Calculated properties

We ran PBEsol on orthorhombic W5Mo3 (Cmmm, No. 65) and found that its DOS near E_F (about ±0.2 eV) is 0.481 states/eV per atom.

We ran r²SCAN+rVV10 on cubic AlCuAgIr (F-43m, No. 216) (on the lattice of IrPdCuAl) and found that its DOS near E_F (about ±0.2 eV) is 0.323 states/eV per atom and its average electron speed at the Fermi level is 8.036 10⁵ m/s.

When trigonal Ga3PSb2 (P3m1, No. 156) (at 1 GPa) is calculated with HSE06, the DOS near E_F (about ±0.2 eV) is 0.017 states/eV per atom.

We ran HISS on orthorhombic CrMnB2 (Amm2, No. 38) (on the lattice of WCrB2) and found that its DOS near E_F (about ±0.2 eV) is 0.166 states/eV per atom and its maximum site-projected spin moment is 3.758 μB.

We ran HSEsol on tetragonal Pd4Ti (I4/m, No. 87) and found that its DOS near E_F (about ±0.2 eV) is 0.731 states/eV per atom.

When NiRhF6 (R-3) (on the lattice of ZnRhF6) is calculated with WC, the DOS near E_F (about ±0.2 eV) is 0.737 states/eV per atom, the spin polarization near E_F is -64.79 % and the maximum site-projected spin moment is 1.699 μB.

When rhombohedral Pt3B2 (R-3c, No. 167) is calculated with PBEsol, the DOS near E_F (about ±0.2 eV) is 0.143 states/eV per atom, the arithmetic mean of the Voigt and Reuss shear moduli is 90.89 GPa, the Hill-averaged Young's modulus is 245.1 GPa, the C11 is 403.7 GPa, the C12 is 235.9 GPa and the C13 is 232.1 GPa.

We ran HISS on tetragonal FeZnSb (P4/nmm, No. 129) (on the lattice of CuFeSb) and found that its DOS near E_F (about ±0.2 eV) is 0.162 states/eV per atom, its spin polarization near E_F is 24.10 % and its maximum site-projected spin moment is 3.120 μB.

We ran HSE06 on tetragonal In3CdBa (I-4m2, No. 119) (-1% uniaxial strain along [100]) and found that its DOS near E_F (about ±0.2 eV) is 0.260 states/eV per atom, its strain energy per atom is 0.579 meV atom⁻¹ and its σ (uniaxial, tension positive) is -0.636 GPa.

We ran LDA on Hf2V2CN2 (Imm2) and found that its DOS near E_F (about ±0.2 eV) is 0.561 states/eV per atom.

When Au5Cu (P4/mmm) is calculated with HSE06, the DOS near E_F (about ±0.2 eV) is 0.248 states/eV per atom.

We ran r2SCAN on cubic InCo (Pm-3m, No. 221) (on the lattice of RhIn) and found that its DOS near E_F (about ±0.2 eV) is 0.889 states/eV per atom, its average electron speed at the Fermi level is 4.040 10⁵ m/s, its spin polarization near E_F is -61.12 % and its maximum site-projected spin moment is 1.250 μB.

When tetragonal MoWSi4 (P4/mmm, No. 123) is calculated with r²SCAN+SOC, the DOS near E_F (about ±0.2 eV) is 0.070 states/eV per atom.

We ran HISS on orthorhombic ZnNiRhCa2 (Imm2, No. 44) (at 6 GPa) and found that its DOS near E_F (about ±0.2 eV) is 0.285 states/eV per atom.

We ran LDA on Hg2CuTi-type AlCoTi2 and found that its DOS near E_F (about ±0.2 eV) is 1.068 states/eV per atom, its average electron speed at the Fermi level is 1.450 10⁵ m/s, its spin polarization near E_F is 90.62 % and its maximum site-projected spin moment is 1.366 μB.

We ran SCAN+rVV10 on rhombohedral MoHf4 (R-3m, No. 166) and found that its DOS near E_F (about ±0.2 eV) is 0.779 states/eV per atom.

We ran HSE06 on Sc2LaCu (P4mm) and found that its DOS near E_F (about ±0.2 eV) is 0.626 states/eV per atom, its spin polarization near E_F is -10.74 % and its maximum site-projected spin moment is 0.608 μB.

We ran PBEsol on trigonal SnIn2Rh2 (P-3m1, No. 164) and found that its DOS near E_F (about ±0.2 eV) is 0.435 states/eV per atom.

We ran LDA on NbGa (Cmcm) (-1% biaxial strain in the (010) plane) (remark: doubtful: the average over energy may be far from the value at the Fermi level itself, and can even change the other way) and found that its DOS near E_F (about ±0.2 eV) is 0.256 states/eV per atom.

We ran vdW-DF3-opt1 on cubic CuAu7 (Fm-3m, No. 225) and found that its DOS near E_F (about ±0.2 eV) is 0.306 states/eV per atom, its arithmetic mean of the Voigt and Reuss shear moduli is 29.66 GPa, its Hill-averaged Young's modulus is 83.91 GPa, its C11 is 186.7 GPa, its C12 is 152.8 GPa and its C44 is 43.14 GPa.

When cubic Cu3Ta (Fm-3m, No. 225) is calculated with HISS, the DOS near E_F (about ±0.2 eV) is 0.247 states/eV per atom and the average electron speed at the Fermi level is 6.380 10⁵ m/s.

When orthorhombic Sc5SbAs4 (Immm, No. 71) is calculated with vdW-DF3-opt1, the DOS near E_F (about ±0.2 eV) is 0.159 states/eV per atom.

When tetragonal Zr2ScAl (P4mm, No. 99) is calculated with LAK, the DOS near E_F (about ±0.2 eV) is 0.850 states/eV per atom and the average electron speed at the Fermi level is 2.904 10⁵ m/s.

We ran r2SCAN on RhIr2Al3 (P4/mmm) (on the lattice of RhNi2Al3) and found that its DOS near E_F (about ±0.2 eV) is 0.175 states/eV per atom, its directionally averaged bare plasma frequency is 4.383 eV, its Drude plasma frequency for light polarized in the basal plane is 4.389 eV, its ω_p ∥ c is 4.371 eV, its ⟨ρλ⟩ (orientational average) is 21.61 10⁻¹⁶ Ω m² and its in-plane ρ_0 × λ (⊥ c) is 20.11 10⁻¹⁶ Ω m².

When tetragonal In6Ir (P4/mmm, No. 123) (at 4 GPa) is calculated with PBEsol (remark: doubtful), the DOS near E_F (about ±0.2 eV) is 0.435 states/eV per atom.

We ran PBEsol on hexagonal AuLuSi (P6_3mc, No. 186) and found that its DOS near E_F (about ±0.2 eV) is 0.242 states/eV per atom, its arithmetic mean of the Voigt and Reuss shear moduli is 59.43 GPa, its Hill-averaged Young's modulus is 152.7 GPa, its C11 is 216.3 GPa, its C12 is 109.0 GPa and its C13 is 78.19 GPa.

When monoclinic TiZr3P2Te4 (Pm, No. 6) (on the lattice of Zr3TiP2Se4) is calculated with vdW-DF2, the DOS near E_F (about ±0.2 eV) is 0.460 states/eV per atom.

When monoclinic Al2GaZn2 (P2/m, No. 10) is calculated with PBEsol (remark: doubtful: it relaxed to a cell whose proportions differ from the given one's by over 8%), the DOS near E_F (about ±0.2 eV) is 0.325 states/eV per atom, the directionally averaged bare plasma frequency is 10.16 eV and the ⟨ρλ⟩ (orientational average) is 6.841 10⁻¹⁶ Ω m².

When rhombohedral GaZn2Ag (R3m, No. 160) (+3.38% shear strain between [1-100] and [11-20]) is calculated with PBEsol, the DOS near E_F (about ±0.2 eV) is 0.275 states/eV per atom, the average electron speed at the Fermi level is 9.936 10⁵ m/s, the strain energy per atom is 0.870 meV atom⁻¹ and the shear stress τ is 0.603 GPa.

We ran PBEsol on Sn2GeSi2 (R-3m) (+0.8% biaxial strain in the (0001) plane) and found that its DOS near E_F (about ±0.2 eV) is 0.133 states/eV per atom, its strain energy per atom is 1.306 meV atom⁻¹ and its mean in-plane normal stress in the tension-positive convention is 0.951 GPa.

We ran HSE06 on rhombohedral Zr2CAs (R3m, No. 160) and found that its DOS near E_F (about ±0.2 eV) is 0.423 states/eV per atom and its average electron speed at the Fermi level is 4.656 10⁵ m/s.

When trigonal barium disilicide (+1.2% uniaxial strain along [0001]) is calculated with OFR2, the DOS near E_F (about ±0.2 eV) is 0.285 states/eV per atom, the average electron speed at the Fermi level is 5.372 10⁵ m/s, the strain energy per atom is 0.378 meV atom⁻¹ and the σ (uniaxial, tension positive) is 0.796 GPa.